Computed values

At the the Bethe-Salpeter equation (on r²SCAN's bands) level, dilithium metasilicate in C222<sub>1</sub> (gap: HSE06) shows a BSE-calculated electron–hole binding energy of the lowest-lying spin-singlet exciton of 1.095 eV, an energy separation from S<sub>1</sub> to the first bright excitonic state of 0.000 meV, a total oscillator strength density of the lowest-lying bright exciton of 0.33 per nm³, a f<sub>osc</sub> (first bright exciton, optimal polarization) of 1.0 per nm³ and a singlet–triplet exchange splitting of the lowest exciton of 194.4 meV.
At the the Bethe-Salpeter equation (on r²SCAN's bands) level, alpha-anhydrous magnesium sulfate shows a BSE-calculated electron–hole binding energy of the lowest-lying spin-singlet exciton of 1.149 eV, an energy separation from S<sub>1</sub> to the first bright excitonic state of 1116 meV, a splitting between the lowest singlet and the first non-dark singlet of 654 meV and a singlet–triplet exchange splitting of the lowest exciton of 473.1 meV.
According to the Bethe-Salpeter equation (on r²SCAN's bands), SnCs<sub>4</sub>Cl<sub>6</sub> in R-3c has a BSE-calculated electron–hole binding energy of the lowest-lying spin-singlet exciton of 1.184 eV, an energy separation from S<sub>1</sub> to the first bright excitonic state of 0.000 meV, a splitting between the lowest singlet and the first non-dark singlet of 0.000 meV, a total oscillator strength density of the lowest-lying bright exciton of 0.92 per nm³, a f<sub>osc</sub> (first bright exciton, optimal polarization) of 2.8 per nm³ and a singlet–triplet exchange splitting of the lowest exciton of 965.0 meV.
At the the Bethe-Salpeter equation (on r²SCAN's bands) level, Li<sub>4</sub>H<sub>2</sub>B<sub>4</sub>O<sub>9</sub> in C2 (gap: G0W0) shows a BSE-calculated electron–hole binding energy of the lowest-lying spin-singlet exciton of 1.176 eV, an energy separation from S<sub>1</sub> to the first bright excitonic state of 0.000 meV, a total oscillator strength density of the lowest-lying bright exciton of 0.66 per nm³, a f<sub>osc</sub> (first bright exciton, optimal polarization) of 2.0 per nm³ and a singlet–triplet exchange splitting of the lowest exciton of 348.4 meV.
According to the Bethe-Salpeter equation (on r²SCAN's bands), Pb2BrCl3 in Pmn21 has a BSE-calculated electron–hole binding energy of the lowest-lying spin-singlet exciton of 0.394 eV, an energy separation from S<sub>1</sub> to the first bright excitonic state of 0.000 meV, a total oscillator strength density of the lowest-lying bright exciton of 4.48 per nm³, a f<sub>osc</sub> (first bright exciton, optimal polarization) of 13.4 per nm³ and a singlet–triplet exchange splitting of the lowest exciton of 193.2 meV.
At the the Bethe-Salpeter equation (on r²SCAN's bands) level, tripotassium orthovanadate in P-1 (gap: HSE06) shows a BSE-calculated electron–hole binding energy of the lowest-lying spin-singlet exciton of 3.098 eV, an energy separation from S<sub>1</sub> to the first bright excitonic state of 389 meV, a total oscillator strength density of the lowest-lying bright exciton of 0.16 per nm³, a f<sub>osc</sub> (first bright exciton, optimal polarization) of 0.5 per nm³ and a singlet–triplet exchange splitting of the lowest exciton of 351.5 meV.
According to the Bethe-Salpeter equation (on r²SCAN's bands), NbHf<sub>2</sub>InO<sub>8</sub> in P1 has a BSE-calculated electron–hole binding energy of the lowest-lying spin-singlet exciton of 0.598 eV, an energy separation from S<sub>1</sub> to the first bright excitonic state of 159 meV, a total oscillator strength density of the lowest-lying bright exciton of 0.24 per nm³, a f<sub>osc</sub> (first bright exciton, optimal polarization) of 0.7 per nm³ and a singlet–triplet exchange splitting of the lowest exciton of 104.3 meV.
According to the Bethe-Salpeter equation (on r²SCAN's bands), AgPS<sub>3</sub> in C2/m (gap: HSE06) has a BSE-calculated electron–hole binding energy of the lowest-lying spin-singlet exciton of 0.421 eV and a singlet–triplet exchange splitting of the lowest exciton of 84.5 meV.